{"formula": "NaLa2CsTe4", "sg": "P2/m", "xc": "r²SCAN", "formation energy from the elements [eV atom⁻¹]": -1.67}
{"formula": "Ti2SnS3Se3", "sg": "P3m1", "case": "on the lattice of Hf2SnS3Se3", "xc": "HLE17", "theoretical minimum direct band gap [eV]": 0.205}
{"formula": "ScHfTi2P2", "sg": "I4mm", "xc": "GGA-PBEsol", "(ρλ)_ab [10⁻¹⁶ Ω m²]": 10.13, "out-of-plane (c-axis) ρλ product [10⁻¹⁶ Ω m²]": 24.16, "νH": 0.247, "aggregate compressional wave velocity VP [km/s]": 6.282, "shear sound speed (polycrystalline) [km/s]": 3.639, "θD^el [K]": 479.3}
{"formula": "ScAlN2", "sg": "P4/mmm", "xc": "GGA-PBEsol", "cell volume per atom [Å3/atom]": 9.9}
{"formula": "CsRbNaAlH6", "sg": "F-43m", "case": "+1% (001) biaxial strain", "xc": "r²SCAN", "low-frequency dielectric constant": 8.5}
{"formula": "Be2SSe", "sg": "I-42d", "case": "at 12 GPa", "xc": "HSE", "theoretical band-gap energy [eV]": 3.45}
{"formula": "RhNiMg2", "sg": "P4/mmm", "xc": "HSE", "cell volume per atom [Å3/atom]": 14.2}
{"formula": "ZrTiTa2Mo6", "sg": "Amm2", "case": "-1% (001) biaxial strain", "xc": "EAM (force field)", "cell volume per atom [Å3/atom]": 16.5}
{"formula": "HgZn7Se8", "sg": "P3m1", "xc": "Stillinger-Weber (force field)", "min. optical phonon freq. at Γ (imag. as negative) [cm^-1]": 23.72}
{"formula": "SbAlO2S", "sg": "P4mm", "xc": "r²SCAN", "cell volume per atom [Å3/atom]": 14.7}
{"formula": "MgZrRu4", "sg": "F-43m", "case": "+2% (001) biaxial strain", "xc": "r²SCAN", "min. optical phonon freq. at Γ (imag. as negative) [cm^-1]": 50.70}
{"formula": "VPdNi2Ge2", "sg": "P4mm", "xc": "DFT-LDA", "N(E) within ~0.2 eV of EF [states/eV per atom]": 0.924}
{"formula": "BaCa", "sg": "Cmmm", "xc": "SG4", "N(E) within ~0.2 eV of EF [states/eV per atom]": 1.220, "⟨vF⟩ [10⁵ m/s]": 2.888, "Drude plasma energy ħω_p averaged over directions [eV]": 2.615}
{"formula": "HfNb3CN2", "sg": "Imm2", "xc": "r²SCAN", "ρ(300 K) [uOhm cm]": 43.4}
{"formula": "LaGaOSe2", "sg": "Pbcm", "xc": "r²SCAN+D3(BJ)-ATM", "formation energy from the elements [eV atom⁻¹]": -2.06}
{"formula": "Sn2ZrSe5Te", "sg": "Cm", "xc": "r²SCAN+rVV10", "remark": "doubtful: it includes the strain energy of another functional's geometry", "formation energy from the elements [eV atom⁻¹]": -0.72}
{"formula": "NaBeSb", "sg": "P63/mmc", "xc": "HSE", "formation energy from the elements [eV atom⁻¹]": -0.26}
{"formula": "GaB2NAs2", "sg": "P3m1", "xc": "GGA-PBEsol", "elastic stiffness constant C44 [GPa]": 88.10, "νH": 0.193, "aggregate compressional wave velocity VP [km/s]": 7.300, "shear sound speed (polycrystalline) [km/s]": 4.502, "θD^el [K]": 627.9}
{"formula": "Mn4ZnSSeTe3", "sg": "Cm", "xc": "HSE", "remark": "not the ground state", "magnetic moment [μB per atom]": 2.00}
{"formula": "Pt2CuAl6", "sg": "P-3m1", "xc": "optB88-vdW", "cell volume per atom [Å3/atom]": 17.2}
{"formula": "In3AsS3", "sg": "Cm", "case": "+1.5% uniaxial deformation along [001]", "xc": "MACE-MPA-0+D3(BJ) (machine-learned potential)", "remark": "without LO-TO splitting", "highest optical phonon frequency at Γ [cm^-1]": 330}
{"formula": "InGaSb2", "sg": "I-42d", "xc": "GGA-PBEsol", "elastic stiffness constant C44 [GPa]": 32.25, "highest Γ-point phonon frequency of the simulation cell [cm^-1]": 211.1, "νH": 0.273, "theoretical Vickers hardness (Hv, empirical model) [GPa]": 3.788, "aggregate compressional wave velocity VP [km/s]": 3.769, "shear sound speed (polycrystalline) [km/s]": 2.106}
{"formula": "FeTeSe", "sg": "Pmn21", "xc": "PBEsol+DMFT", "largest local d moment surviving at long times in the paramagnet [μ_B]": 0.076, "instantaneous d-shell moment (maximum over sites) [μ_B]": 1.550}
{"formula": "In2GaAlP4", "sg": "Cm", "xc": "SOGGA11", "cell volume per atom [Å3/atom]": 23.1}
{"formula": "B27 TiSi", "case": "-1% (001) biaxial strain", "xc": "r²SCAN", "N(E) within ~0.2 eV of EF [states/eV per atom]": 0.276, "strain energy per atom [meV per atom]": 3.176, "average in-plane stress (σxx + σyy)/2 (tensile > 0) [GPa]": -3.481}
{"formula": "SbB3As4", "sg": "P-4m2", "xc": "GGA-PBEsol", "formation energy from the elements [eV atom⁻¹]": 0.14}
{"formula": "BaMgAsBr", "sg": "P4/nmm", "xc": "PET-MAD-S 1.6 (machine-learned potential)", "elastic stiffness constant C44 [GPa]": 13.64, "νH": 0.273, "aggregate compressional wave velocity VP [km/s]": 3.547, "shear sound speed (polycrystalline) [km/s]": 1.983, "θD^el [K]": 212.3}
{"formula": "Ag2Sc4BiAsSe4", "sg": "C222", "xc": "HSE", "remark": "doubtful: it includes the strain energy of another functional's geometry", "mixing energy relative to AgSc2AsSe2 and AgSc2BiSe2 in the I-4m2 structure [meV per atom]": 1.792}
{"formula": "AgHg2InS4", "sg": "I-42m", "case": "+2% uniaxial deformation along [001]", "xc": "r²SCAN+SOC", "theoretical band-gap energy [eV]": 0.24}
{"formula": "CrNi2Ag", "sg": "P4/mmm", "case": "under an applied pressure of 2.5 GPa", "xc": "MACE-MPA-0 (machine-learned potential)", "cell volume per atom [Å3/atom]": 12.8}
{"formula": "CaZn2Al2", "sg": "Fmmm", "xc": "optB86b-vdW", "N(E) within ~0.4 eV of EF [states/eV per atom]": 0.354}
{"formula": "LiMgSc2Pt2", "sg": "P-1", "xc": "r²SCAN", "D_calc [g/cm^3]": 7.958, "mean NN distance [Å]": 2.711, "mean nearest-neighbour (NN) distance of magnesium for a coordination number of 12 [Å]": 2.925, "mean nearest-neighbour (NN) distance of lithium for a coordination number of 12 [Å]": 2.902}